Calculated properties

1. pristine Cu(111), reaction Ru(chd)(CO)3 → Ru(CO)3* + chd* (Ru(chd)(CO)3 = tricarbonyl(1,3-cyclohexadiene)ruthenium) at a full inhibitor layer of 3-hexyne (bound by hexyne → C6H9* + ½ H2; 2.7 per nm²), less one molecule per cell,, surface cell area 1.48 nm², p = 10 Pa: transition-state theory on optB88-vdW//r2SCAN+rVV10 (remark: not checked against measurements; from a constrained structure, not a true saddle; the inhibitors move aside, over an unknown barrier; the top may be a constrained point on the way into the layer; with estimated vibrations) lg(k/s⁻¹) for the reaction starting from the adsorbed state, 250 °C 6.1
2. bare Ru(0001), TiBr4 adsorbed on a full inhibitor layer of butanethiol (bound by BuSH → C4H9S* + ½ H2; 5.7 per nm²), 1.57 nm² cell: r2SCAN+rVV10 minimum Br(molecule)–H(inhibitor) distance 2.94 Å, elevation of the precursor's Ti above the highest non-hydrogen atom of the undisturbed layer 3.0 Å, net Bader charge on the adsorbed molecule -0.37 e
3. clean TiN (100) facet, reaction Mo(CO)6 → Mo(CO)5* + CO* at a full inhibitor layer of ethanol (bound by EtOH → C2H5O* + ½ H2; 6.7 per nm²), surface cell area 1.78 nm², p = 10 Pa: transition-state theory on optB88-vdW//r2SCAN+rVV10 (remark: not checked against measurements; from a constrained structure, not a true saddle; its electronic state is in doubt; with estimated vibrations) Arrhenius activation energy of the reaction from the adsorbed state at 250 °C 1.82 eV, lg(k/s⁻¹) for the reaction starting from the adsorbed state, 250 °C -6.9, log10 of forward reaction events per site per second at 250 °C, disregarding the reverse reaction -16.0
4. amorphous HfO2 with 6.7 OH per 100 Å² of surface, tris(cyclopentadienyl)lanthanum adsorbed on a full inhibitor layer of butanethiol (bound by BuSH + OH* → C4H9S* + H2O; 3.3 per nm²), surface cell area 1.19 nm², p = 10 Pa: transition-state theory on rev-vdW-DF2//r2SCAN+rVV10 (remark: not checked against measurements; one patch of a glass that a learned potential made; with estimated vibrations) log10 θ_mol,eq (fractional, non-reactive) at 250 °C -5.8